Calculated properties

aluminium nitride [P63mc], (0001) slab, wurtzite structure, 19.9 Å slab, with a stepped cut in a cell of 6.21 × 6.21 Å at 60°, on one of the slab's two faces, for the N atom 0.46 Å below the outermost atom / DFT (r2SCAN) (remark: may depend on the slab's thickness) / Bader charge: -2.41 e / shortest N-Al interatomic distance: 1.799 Å